First-principles data

freestanding Hf₀.₅Zr₀.₅O₂ membrane with (101) faces and 7 cation layers, derived from the polar oIII polymorph (Pca2_1), polar c axis, layer-by-layer Hf/Zr ordering, no adsorbates
functional: r2SCAN+rVV10
remark: not checked against measurements
energy of the crystal that it was cut from relative to the bulk monoclinic (P21/c) phase: 38.7 meV per cation
vacuum level at the polarization's positive face minus that at its negative face: -1.91 eV

freestanding ZrO₂ membrane with (101) faces and 5 cation layers, derived from the polar oIII polymorph (Pca2_1), c as the polar axis, unpassivated, surface polarity assigned as cleaved
functional: r2SCAN on r2SCAN+rVV10 geometries
remark: not checked against measurements
energy of the crystal that it was cut from relative to the bulk monoclinic (P21/c) phase: 50.0 meV per cation

freestanding HfO₂ membrane with (011) faces and 8 cation layers, derived from the polar oIII polymorph (Pca2_1), [001] polar axis, adsorbate-free, equilibrium in-plane lattice, areas and face polarity taken before relaxation
functional: LDA on r2SCAN+rVV10 geometries
remark: not checked against measurements
energy of the crystal that it was cut from relative to the bulk monoclinic (P21/c) phase: 48.6 meV per cation